DFT results

| Formula | Space group | System | Functional | Remark | Result |
|---|---|---|---|---|---|
| Bi4SnS7 | P-3m1 | holes | r2SCAN+SOC | The undoped crystal's own electrons and holes change the coefficient by 10 μV/K or more up to 10¹⁸ per cm³ at 300 K, up to 10²⁰ at 600 K and up to 10²⁰ at 900 K, and the second set's often at heavier doping and lower temperature too. Those values, of which some even have their sign reversed, hang on the gap, and on giving electrons and holes the same relaxation time. r2SCAN usually makes a gap too narrow. HSE06 gives these bands a gap of 0.50 eV | maximum S²σ/τ at 300 K 21 ×10¹⁰ W/(m K² s); maximum S²σ/τ at 600 K 23 ×10¹⁰ W/(m K² s); maximum S²σ/τ at 900 K 18 ×10¹⁰ W/(m K² s) |
| Au3HfSc2 | Cmmm | - | DFT (r2SCAN) | - | (Vxx − Vyy)/Vzz at the Hf site 0.49 |
| fergusonite YNbO4 | C2/c | Fe on Nb's site | r2SCAN with HSE06 band edges | - | (2-/3-) charge transition level below the CBM 0.45 eV |
| ordered GeSe0.75S0.25 | P-1 | electrons | r2SCAN+SOC | The undoped crystal's own electrons and holes change the coefficient by 10 μV/K or more up to 10¹⁸ per cm³ at 900 K, and the second set's often at heavier doping and lower temperature too. Those values hang on the gap, and on giving electrons and holes the same relaxation time. r2SCAN usually makes a gap too narrow. HSE06 gives these bands a gap of 1.43 eV | maximum S²σ/τ at 900 K 95 ×10¹⁰ W/(m K² s) |
| Ir4NiRu4 | I4/mmm | - | DFT (r2SCAN) | - | Vzz(Ir) 4.31 ×10²¹ V/m²; (Vxx − Vyy)/Vzz at the Ir site 0.25; magnitude of e²qQ/h at the Ir site 85.1 MHz; highest zero-field quadrupole resonance frequency of the Ir nuclei 43.0 MHz |
| GaHoPt | Pnma | - | DFT (r2SCAN) | - | Vzz(Pt) 29.8 ×10²¹ V/m²; (Vxx − Vyy)/Vzz at the Pt site 0.32 |
| lithium tungstate-IV | - | - | DFT (r2SCAN) | - | one-dimensional r.m.s. amplitude of vibration of lithium atoms at 0 K 0.087 Å; one-dimensional r.m.s. amplitude of vibration of tungsten atoms at 0 K 0.030 Å; one-dimensional r.m.s. amplitude of vibration of oxygen atoms at 0 K 0.057 Å |
| Al4CuPt3Sr2 | P-4m2 | - | DFT (r2SCAN) | - | C44 20.0 GPa |
| YVO4(100) (zircon structure)–Sb(0001) interface | - | - | r2SCAN+rVV10 | this method failed a lab check: a work of adhesion's change between two substrates | Young contact angle θY 63 deg |
| AuBa6NPt2 | R3 | - | DFT (r2SCAN) | - | net magnetic moment μ 0.0 μB/atom |
| shimazakiite-4O (calcium pyroborate) | - | electrons | HSE06+SOC | - | maximum S²σ/τ at 300 K 3.1 ×10¹⁰ W/(m K² s); maximum S²σ/τ at 600 K 8.6 ×10¹⁰ W/(m K² s); maximum S²σ/τ at 900 K 15 ×10¹⁰ W/(m K² s) |
| YScCo2Al | Imm2 | - | r2SCAN+SOC | - | orbital moment of Co with magnetisation in the [−0.56 1 0] direction 0.058 μB; orbital moment of Al with magnetisation in the [−0.56 1 0] direction 0.003 μB; Co orbital moment for magnetization along [310] 0.053 μB; Al orbital moment for magnetization along [310] -0.004 μB |
| K3RuO4F | I4/mcm | - | r2SCAN+SOC | - | MCA constant 0.10 MJ/m³; magneto-crystalline anisotropy energy E_MCA 0.099 meV per magnetic atom |
| NaCu2(SeO4)2(OH)2 | C2/m | - | DFT (r2SCAN) | - | calculated bandgap energy 0.5 eV |
| Lu on AlN(10-10) | - | - | DFT (r2SCAN) | - | γ_int 0.35 J/m^2 |
| In3Ir2Ti2Zr | Amm2 | - | DFT (r2SCAN) | - | Vzz(Ir) 15.9 ×10²¹ V/m²; (Vxx − Vyy)/Vzz at the Ir site 0.28; magnitude of e²qQ/h at the Ir site 315 MHz; highest zero-field quadrupole resonance frequency of the Ir nuclei 159 MHz |